{"formula": "Ga5 Ir1 Sc3", "sg": "P6̄2m", "case": "(101̄0) surface, 17.1 Å film", "xc": "HISS", "electronic DOS in a window of about ±0.2 eV centered on the Fermi energy [states/eV per atom]": 0.331}
{"formula": "TaNbGe", "sg": "Pnma", "case": "(001) surface, 8.4 Å film", "xc": "r2SCAN+SOC", "electronic DOS in a window of about ±0.2 eV centered on the Fermi energy [states/eV per atom]": 0.546}
{"formula": "Ga3 Ge2 La3 Mn1", "sg": "P6̄2m", "case": "(101̄0) surface, 12.4 Å film", "xc": "GGA-PBEsol", "remark": "not the ground state", "electronic DOS in a window of about ±0.2 eV centered on the Fermi energy [states/eV per atom]": 0.696, "spin polarization ratio near the Fermi energy [%]": -28.45, "largest atomic spin magnetic moment [μ_B]": 2.735}
{"formula": "Ga2 La1 Sc1", "sg": "Fm3̄m", "case": "(110) surface, 12.5 Å film", "xc": "DFT-LDA", "electronic DOS in a window of about ±0.2 eV centered on the Fermi energy [states/eV per atom]": 0.778}
{"formula": "Ba8 Ca1", "sg": "I4/mmm", "case": "(100) surface, 12.8 Å film", "xc": "r2SCAN+SOC", "electronic DOS in a window of about ±0.2 eV centered on the Fermi energy [states/eV per atom]": 1.740}
{"formula": "Cu4 Ni1 Pd1", "sg": "P4/mmm", "case": "(110) surface, 9.4 Å film", "xc": "BEEF-vdW", "remark": "doubtful", "electronic DOS in a window of about ±0.2 eV centered on the Fermi energy [states/eV per atom]": 0.461}
{"formula": "Ag3 Pt2", "sg": "P4₂/m", "case": "(110) surface, 8.9 Å film", "xc": "vdW-DF3-opt1", "electronic DOS in a window of about ±0.2 eV centered on the Fermi energy [states/eV per atom]": 0.610}
{"formula": "Al1 Ni2 V1", "sg": "Fm3̄m", "case": "(110) surface, 8.1 Å film", "xc": "r²SCAN", "electronic DOS in a window of about ±0.2 eV centered on the Fermi energy [states/eV per atom]": 0.922}
{"formula": "Ga1 Ni2 V1", "sg": "P4/mmm", "case": "(110) surface, 3.7 Å film", "xc": "GAM", "electronic DOS in a window of about ±0.2 eV centered on the Fermi energy [states/eV per atom]": 1.174}
{"formula": "Pd1 Rh1", "case": "(0001)-oriented film, about 9 Å thick ({0001} on the underlying hexagonal axes)", "xc": "rVV10", "electronic DOS in a window of about ±0.2 eV centered on the Fermi energy [states/eV per atom]": 1.668}
{"formula": "Al2 Mo1 Ti3", "sg": "P3̄m1", "case": "(101̄0) surface, 7.7 Å film", "xc": "r2SCAN+rVV10+SOC", "electronic DOS in a window of about ±0.2 eV centered on the Fermi energy [states/eV per atom]": 0.831}
{"formula": "TiNbCN", "sg": "I41md", "case": "(110) surface, 9.2 Å film", "xc": "BEEF-vdW", "electronic DOS in a window of about ±0.2 eV centered on the Fermi energy [states/eV per atom]": 0.326}
{"formula": "Nb4SnC2S", "sg": "P-6m2", "case": "(11-20) surface, 6.5 Å film", "xc": "HISS", "remark": "doubtful", "electronic DOS in a window of about ±0.2 eV centered on the Fermi energy [states/eV per atom]": 0.399}
{"formula": "Al5 W2", "sg": "P4/mbm", "case": "(100) surface, 4.6 Å film", "xc": "r²SCAN", "electronic DOS in a window of about ±0.2 eV centered on the Fermi energy [states/eV per atom]": 0.621}
{"formula": "Pt5 Ta1", "case": "(110)-oriented film, about 14 Å thick ({311} on the underlying cubic axes), with Rh for the outermost Pt", "xc": "GGA-PBEsol", "electronic DOS in a window of about ±0.2 eV centered on the Fermi energy [states/eV per atom]": 0.914}
{"formula": "Pd2 Sc1 Ti1", "sg": "P4/mmm", "xc": "DFT-LDA", "electronic DOS in a window of about ±0.2 eV centered on the Fermi energy [states/eV per atom]": 1.157, "avg. Fermi velocity vF [10⁵ m/s]": 3.149}
{"formula": "Ir4 Nb5 Rh1", "sg": "P4/mmm", "xc": "r²SCAN", "electronic DOS in a window of about ±0.2 eV centered on the Fermi energy [states/eV per atom]": 0.787}
{"formula": "Ni1 Rh4 Zn1", "sg": "C2/m", "case": "(010) surface, 3.9 Å film", "xc": "r2SCAN+rVV10", "remark": "doubtful", "electronic DOS in a window of about ±0.2 eV centered on the Fermi energy [states/eV per atom]": 1.254}
{"formula": "Cu1 O4 Ru1", "case": "(010)-oriented film, about 9 Å thick ({100} on the underlying tetragonal axes)", "xc": "GGA-PBEsol", "electronic DOS in a window of about ±0.2 eV centered on the Fermi energy [states/eV per atom]": 0.562}
{"formula": "PbCdSnTe3", "sg": "Imm2", "case": "(100) surface, 6.6 Å film", "xc": "HSE", "remark": "doubtful", "electronic DOS in a window of about ±0.2 eV centered on the Fermi energy [states/eV per atom]": 0.221}
{"formula": "Ge1 In5", "sg": "Cmmm", "case": "(100) surface, 10.6 Å film", "xc": "BEEF-vdW", "electronic DOS in a window of about ±0.2 eV centered on the Fermi energy [states/eV per atom]": 0.475}
{"formula": "L21 TiPd₂In", "xc": "HSE", "electronic DOS in a window of about ±0.2 eV centered on the Fermi energy [states/eV per atom]": 0.651, "avg. Fermi velocity vF [10⁵ m/s]": 4.133}
{"formula": "Fe6 Ge6 Sc1", "sg": "P6/mmm", "case": "(101̄1) surface, 11.3 Å film", "xc": "r²SCAN", "remark": "not the ground state", "electronic DOS in a window of about ±0.2 eV centered on the Fermi energy [states/eV per atom]": 0.503, "spin polarization ratio near the Fermi energy [%]": -19.56, "largest atomic spin magnetic moment [μ_B]": 2.853}
{"formula": "Ir8 V1", "case": "(110)-oriented film, about 11 Å thick ({100} on the underlying cubic axes), with Cu for the outermost Ir", "xc": "SOGGA", "remark": "doubtful", "electronic DOS in a window of about ±0.2 eV centered on the Fermi energy [states/eV per atom]": 0.848}